Task: estimate the PBE result for Mn5Si3-type Y5Si3.
Answer: current spin polarisation (positive for majority spin) 0.0 %